amorphous ternary oxide containing indium and gallium in a mole ratio of 1 to 1, O atom (bonded to 3 In and 1 Ga at 2.09 to 2.26 Å), pristine, quenched model 6; LAK on r2SCAN geometries (remark: such values missed their lab check; a learned potential made the glass; the sign means little, as η is near 1); quadrupole coupling C_Q of ¹⁷O -1.95 MHz
In-Ga-Zn oxide (amorphous, 1:4:1 metal atomic ratio), O atom (bonded to 1 In and 2 Ga at 1.82 to 2.14 Å), pristine, quenched model 6; LAK on r2SCAN geometries (remark: such values missed their lab check; a learned potential made the glass); quadrupole coupling C_Q of ¹⁷O 5.64 MHz
In-Ga-Zn oxide (amorphous, 2:1:3 metal atomic ratio), O atom (bonded to 2 In and 2 Zn; to 2 In and 1 Zn without the defect; 3.34 Å from the defect) at an O vacancy holding two H (charge +2; as one H on metal and a hydroxyl; the missing O was bonded to 4 In; nearest metals In at 2.2 Å, In at 2.2 Å, In at 2.5 Å, Zn at 3.0 Å and In at 3.1 Å); HSE06 on r2SCAN geometries (remark: such values missed their lab check; a learned potential made the glass; includes a lasting rearrangement of the glass); quadrupole coupling C_Q of ¹⁷O -3.58 MHz
InGaZnO₄ quenched into the amorphous state at 3 K ps⁻¹, O atom (bonded to 3 In and 1 Ga; 2.87 Å from the defect) at an O vacancy (charge 0; the missing O was bonded to 1 In, 1 Ga and 1 Zn; nearest metals Zn at 1.5 Å, In at 1.6 Å, Ga at 2.6 Å, Ga at 3.3 Å and In at 3.7 Å); r2SCAN (remark: such values missed their lab check; a learned potential made the glass); quadrupole coupling C_Q of ¹⁷O 1.61 MHz; field-gradient asymmetry η 0.89
In-Ga-Zn oxide (amorphous, 5:1:6 metal atomic ratio), O atom (bonded to 1 In and 3 Zn; 3.40 Å from the defect) at an O vacancy holding two H (charge +2; as one H on metal and a hydroxyl; the missing O was bonded to 1 In and 2 Zn; nearest metals Zn at 1.9 Å, Zn at 2.0 Å, In at 2.2 Å, Zn at 2.7 Å and Zn at 3.1 Å); r2SCAN (remark: such values missed their lab check; a learned potential made the glass); quadrupole coupling C_Q of ¹⁷O 2.08 MHz; field-gradient asymmetry η 0.29
amorphous In-Ga oxide (In:Ga = 2:1), O atom (bonded to 2 In and 1 Ga at 1.84 to 2.32 Å), defect-free, quenched sample 5; LAK on r2SCAN geometries (remark: such values missed their lab check; a learned potential made the glass); quadrupole coupling C_Q of ¹⁷O 3.36 MHz
amorphous ternary oxide containing indium and gallium in a mole ratio of 1 to 5, O atom (bonded to 1 In and 2 Ga; 2.85 Å from the defect) at an O vacancy (charge 0; the missing O was bonded to 1 In and 2 Ga; nearest metals Ga at 1.5 Å, In at 1.8 Å, Ga at 2.3 Å, Ga at 3.2 Å and Ga at 3.4 Å); LAK on r2SCAN geometries (remark: such values missed their lab check; a learned potential made the glass); quadrupole coupling C_Q of ¹⁷O 5.61 MHz
In-Ga-Zn oxide (amorphous, 1:3:2 metal atomic ratio), O atom (bonded to 1 In, 2 Ga and 1 Zn; 2.70 Å from the defect) at interstitial H (charge -1; as a hydroxyl; nearest metals Zn at 2.4 Å, Ga at 2.4 Å, In at 2.7 Å, Zn at 2.8 Å and Zn at 2.8 Å); LAK on r2SCAN geometries (remark: such values missed their lab check; a learned potential made the glass; metals trap two of the electrons, and in HSE06 such forms are almost never as stable as charge +1; the sign means little, as η is near 1); quadrupole coupling C_Q of ¹⁷O 2.42 MHz
amorphous In-Ga oxide (In:Ga = 1:2), O atom (bonded to 3 Ga; 2.89 Å from the defect) at an O vacancy (charge 0; the missing O was bonded to 3 Ga; nearest metals Ga at 1.5 Å, In at 2.2 Å, Ga at 2.8 Å, Ga at 2.9 Å and Ga at 3.4 Å); r2SCAN (remark: such values missed their lab check; a learned potential made the glass); quadrupole coupling C_Q of ¹⁷O 5.30 MHz; field-gradient asymmetry η 0.73
amorphous ternary oxide containing indium and zinc in a mole ratio of 2 to 1, O atom (bonded to 1 In and 2 Zn; 3.84 Å from the defect) at interstitial H (charge +1; as a hydroxyl; nearest metals In at 2.6 Å, In at 2.7 Å, In at 3.0 Å, In at 3.1 Å and In at 3.1 Å); r2SCAN (remark: such values missed their lab check; a learned potential made the glass; includes a lasting rearrangement of the glass); quadrupole coupling C_Q of ¹⁷O 1.79 MHz; field-gradient asymmetry η 0.67
amorphous ternary oxide containing gallium and zinc in a mole ratio of 2 to 1, O atom (bonded to 3 Ga; 3.03 Å from the defect) at interstitial H (charge -1; as H on metal; nearest metals Ga at 1.6 Å, Zn at 2.5 Å, Zn at 3.0 Å, Zn at 3.1 Å and Zn at 3.2 Å); r2SCAN (remark: such values missed their lab check; a learned potential made the glass; usually not the lowest form at this charge); quadrupole coupling C_Q of ¹⁷O 4.27 MHz; field-gradient asymmetry η 0.69
In-Ga-Zn oxide (amorphous, 2:1:2 metal atomic ratio), O atom (bonded to 2 In and 2 Zn at 1.89 to 2.15 Å), pristine, quenched model 6; r2SCAN with semicore states (remark: such values missed their lab check; a learned potential made the glass); quadrupole coupling C_Q of ¹⁷O 2.31 MHz